crystal, space group, case, theory, remark, result
half-Heusler LiCdP, -, -, GGA-PBE, -, ω_max(Γ) of the simulation cell 316.9 cm^-1
In3AlB2N6, P31m, -, PET-OMAD-S (machine-learned potential), -, ω_max(Γ) of the simulation cell 1038 cm^-1
CdHg3Te4, P-43m, -, GGA-PBE, -, "ω_max(Γ) of the simulation cell 134.2 cm^-1; E_mix (ref. HgTe and CdTe, both F-43m) 1.941 meV per atom"
Sc2InGaAl2N6, Amm2, -, PET-MAD-S 1.6 (machine-learned potential), -, ω_max(Γ) of the simulation cell 739.9 cm^-1
ordered SiTe1.5S0.5, C2, -, GGA-PBEsol, -, "ω_max(Γ) of the simulation cell 470.7 cm^-1; E_mix (ref. SiS2 and SiTe2, both I-42d) 21.60 meV per atom"
MgCdO2, P-4m2, -, MACE-MPA-0 (machine-learned potential), -, "ω_max(Γ) of the simulation cell 480.0 cm^-1; E_mix (ref. CdO and MgO, both F-43m) 5.453 meV per atom"
Ag3CuI4, P-43m, -, r²SCAN, -, ω_max(Γ) of the simulation cell 126.1 cm^-1
LuScY2O6, Cm, -, r²SCAN, -, ω_max(Γ) of the simulation cell 653.3 cm^-1
Be3Zn3Se3Te2S, P31m, -, RPBE, doubtful, ω_max(Γ) of the simulation cell 617.3 cm^-1
ordered GaSe0.5S0.5, -, isolated sheet, MACE-MPA-0 (machine-learned potential), -, ω_max(Γ) of the simulation cell 300.4 cm^-1
SrHF, F-43m, -, r²SCAN, -, "ω_max(Γ) of the simulation cell 939.7 cm^-1; E_mix (ref. SrF2 and SrH2, both Fm-3m) 5.124 meV per atom"
SrCd2P2, C2/m, -, GGA-PBEsol, -, ω_max(Γ) of the simulation cell 286.9 cm^-1
Na4Li2CdCl8, I4/mmm, -, SevenNet-0+D3(BJ) (machine-learned potential), -, ω_max(Γ) of the simulation cell 240.8 cm^-1
rhombohedral ScF3, R-3c, -, r²SCAN, -, ω_max(Γ) of the simulation cell 642.8 cm^-1
BaSrZr2O6, R3m, -, GGA-PBEsol, -, ω_max(Γ) of the simulation cell 818.0 cm^-1
Al2SeS, -, sheet, GGA-PBEsol, -, ω_max(Γ) of the simulation cell 486.8 cm^-1
CdHg2Zn3Se3Te3, P31m, -, r²SCAN, -, "ω_max(Γ) of the simulation cell 190.7 cm^-1; E_mix (ref. HgZnSeTe and CdZnSeTe, both P3m1) 0.323 meV per atom"
Mg2Zn2SnSiO8, Imm2, -, r²SCAN, -, "ω_max(Γ) of the simulation cell 790.5 cm^-1; E_mix (ref. Mg4SnSiO8 and Zn4SnSiO8, both F-43m) -3.257 meV per atom"
KLaSi2O6, Pmn21, -, SevenNet-0 (machine-learned potential), -, ω_max(Γ) of the simulation cell 1136 cm^-1
YInAl2O6, R32, -, MACE-MPA-0 (machine-learned potential), -, ω_max(Γ) of the simulation cell 708.3 cm^-1
Pt2Cu2TeS3, I4/mmm, -, SevenNet-l3i5 (machine-learned potential), -, ω_max(Γ) of the simulation cell 222.1 cm^-1
sphalerite-type CdTe, -, -, GGA-PBEsol, -, ω_max(Γ) of the simulation cell 160.2 cm^-1
HfZrSi2O8, I-4m2, -, MACE-MPA-0 (machine-learned potential), -, "ω_max(Γ) of the simulation cell 959.5 cm^-1; E_mix (ref. ZrSiO4 and HfSiO4, both I41/amd) 0.472 meV per atom"
ordered InAs0.5P0.5, P3m1, -, GGA-PBEsol, -, ω_max(Γ) of the simulation cell 317.7 cm^-1
ZrGeSi4N8, Pm, -, PET-MAD-S 1.6+D3(BJ) (machine-learned potential), -, ω_max(Γ) of the simulation cell 1108 cm^-1
B4SbP3, P-43m, -, GGA-PBEsol, -, "ω_max(Γ) of the simulation cell 787.8 cm^-1; E_mix (ref. BP and BSb, both F-43m) 115.0 meV per atom"
ordered PbTe0.25Se0.75, Pm-3m, -, MACE-MPA-0 (machine-learned potential), -, "ω_max(Γ) of the simulation cell 86.16 cm^-1; E_mix (ref. PbSe and PbTe, both Fm-3m) 29.99 meV per atom"
Y3In3Ga2N8, Cm, -, SevenNet-0+D3(BJ) (machine-learned potential), -, ω_max(Γ) of the simulation cell 551.9 cm^-1
In2AlGaN4, Pm, -, SevenNet-0 (machine-learned potential), -, "ω_max(Γ) of the simulation cell 656.4 cm^-1; E_mix (ref. InGaN2 and InAlN2, both Pmc21) 1.525 meV per atom"
ordered Al0.75Ga0.25P, P-43m, -, GGA-PBE, -, "ω_max(Γ) of the simulation cell 425.9 cm^-1; E_mix (ref. AlP and GaP, both F-43m) 1.478 meV per atom"
HfZr3Si4Se2S2, I4mm, -, GGA-PBEsol, -, "ω_max(Γ) of the simulation cell 407.0 cm^-1; E_mix (ref. Zr2Si2SeS and Hf2Si2SeS, both P4mm) 0.238 meV per atom"
BaPbF2ClI, Pm, -, SevenNet-l3i5+D3(BJ) (machine-learned potential), -, ω_max(Γ) of the simulation cell 267.1 cm^-1